DFT results

According to LAK, delta-NV has a spin moment per V atom of 1.28 Bohr magnetons.

At the HSEsol level, bcc V shows a spin moment per V atom of 0.55 Bohr magnetons.

At the rVV10 level, V6O13 [C2/m] shows a spin moment per V atom of 0.72 Bohr magnetons and a spin moment per O atom of 0.10 Bohr magnetons.

At the rVV10 level, calcite-type BO₃V shows a spin moment per V atom of 1.58 Bohr magnetons.